Simulation summary

Compound & Symmetry & Theory & Remark & Formation energy per atom [eV atom⁻¹] \\
\hline
ordered TiS$_{1.5}$Te$_{0.5}$ & Pmn2$_{1}$ & LDA & doubtful: it includes the strain energy of another functional's geometry & -1.25 \\
CaMgTi$_{4}$O$_{8}$ & Amm2 & GGA-PBEsol & - & -2.99 \\
InScAl2Sb4 & I-4 & r²SCAN & - & -0.33 \\
Hf$_{3}$NbC$_{2}$N$_{2}$ & Pmm2 & GGA-PBEsol & - & -1.38 \\
ThSe$_{2}$Cl$_{2}$ & C2/m & optB86b-vdW & doubtful: it includes the strain energy of another functional's geometry & -1.73 \\
Ba$_{2}$MgSb$_{2}$ & Cmc2$_{1}$ & LDA & doubtful: it includes the strain energy of another functional's geometry & -0.97 \\
TaRuN2 & Pmm2 & r2SCAN+SOC & - & -0.40 \\
BaAl2Se2Te2 & Cccm & r2SCAN+D4+SOC & - & -1.26 \\